Simulation summary

Task: estimate the r2SCAN+rVV10 result for aluminum (111)/scandium dodecaboride (110), coincidence cell 4.
Answer: work of separation 2.57 J/m², shortest distance across 2.14 Å and contact potential -1.19 eV

Q: What does r2SCAN+rVV10 with HSE06 band edges give for rubidium bromide (100) on gadolinium titanate (100) (remark: 4f levels left out)?
A: The valence offset (film less substrate) is -0.426 eV and the conduction offset (film less substrate) is 0.443 eV.

Q: What does r2SCAN+rVV10 give for the interface between Pt3Sn (111) and zircon-type hafnium silicate (100)?
A: The spacing is 2.03 Å.

Task: estimate the r2SCAN+rVV10 with HSE06 band edges result for I4/m XeIF7(110) on Fd-3m Si(100), fit 2.
Answer: valence offset (film less substrate) -3.27 eV and conduction offset (film less substrate) 0.308 eV

Q: What does r2SCAN+rVV10 give for boron suboxide (10-11)/RuGa2 (111)?
A: The work of separation is 2.80 J/m², the shortest distance across is 2.02 Å and the interface dipole is 0.846 eV.

Task: estimate the r2SCAN+rVV10 with HSE06 band edges result for Fm-3m Ca(111) on P63/mmc InGaO3(0001) (remark: this method failed a lab check: a barrier's change between two metals on one substrate).
Answer: electron barrier -0.334 eV and hole barrier 3.63 eV

Task: estimate the r2SCAN+rVV10 with HSE06 band edges result for Bi2Te2Se on PtSSe.
Answer: electron barrier from the lower sheet into the upper -1.13 eV

Task: estimate the DFT-r2SCAN result for MoCoP (space group Pnma).
Answer: formation energy -0.56 eV per atom

Q: What does r2SCAN+rVV10 give for AlTi4N3 (0001)/YAg (111)?
A: The work of separation is 3.11 J/m², the shortest distance across is 2.78 Å and the contact potential is 1.50 eV.

Task: estimate the r2SCAN+rVV10 with HSE06 band edges result for iron monosilicide (110) covered by tin (110) (remark: this method failed a lab check: a barrier's change between two metals on one substrate).
Answer: electron barrier 0.783 eV and hole barrier 0.673 eV

Q: What does r2SCAN+rVV10 give for Mg2NF (001)/germanium (100)?
A: The shortest distance across is 2.31 Å and the interface dipole is -2.97 eV.

Q: What does r2SCAN+rVV10 give for tantalum disilicide (0001)/Ag2BaSnSe4 (010) (remark: this method failed a lab check: work of separation)?
A: The work of separation is 1.27 J/m².

Q: What does r2SCAN+rVV10 give for the interface between hafnium (0001) and hafnium oxide (210) (polar orthorhombic hafnia type) (remark: this method failed a lab check: a work of adhesion's change between two substrates)?
A: The work of separation is 2.08 J/m², the work of adhesion (at most twice the metal's surface energy) is 2.08 J/m² and the contact angle is 92.2 degrees.

Task: estimate the r2SCAN+rVV10 result for titanium dioxide (110) (P42/mnm)/tetragonal zirconia (100).
Answer: work of separation 1.29 J/m², shortest distance across 1.74 Å and interface dipole 1.62 eV

Q: What does r2SCAN+rVV10 with HSE06 band edges give for lithium sulfide (111) on gadolinium vanadate (110) (remark: 4f levels left out)?
A: The valence offset (film less substrate) is 2.96 eV and the conduction offset (film less substrate) is 2.83 eV.

Task: estimate the r2SCAN with HSE06 band edges result for ErSi on AlGaSb2(110) (remark: this method failed a lab check: a barrier's change between two contacts on one III–V crystal; this method failed a lab check: a barrier's change between two nitrides or other such compounds on Si or Ge; 4f levels left out).
Answer: electron barrier 0.206 eV and hole barrier 0.642 eV